Task: estimate the DFT (r2SCAN) result for the manganese gallium boride Mn<sub>2</sub>GaB<sub>2</sub> (Cmmm).
Answer: average interband ε₂ between 800 and 2500 nm 28

Q: What does r²SCAN+rVV10 give for the lead plutonium iodide Pb<sub>2</sub>PuI<sub>6</sub> (C2/m)?
A: The Pu magnetic moment is 5.57 μB.

Task: estimate the r²SCAN+rVV10 result for intermetallic Cs<sub>2</sub>SrEuBi<sub>2</sub> (P-4m2).
Answer: formation energy from the elements -0.9 eV per atom

Q: What does DFT (r2SCAN) give for intermetallic Pd<sub>2</sub>Pt<sub>5</sub>Cu<sub>2</sub> (C2/m)?
A: The Cu quadrupolar coupling magnitude is 4.65 MHz and the max. NQR freq. (Cu) is 2.33 MHz.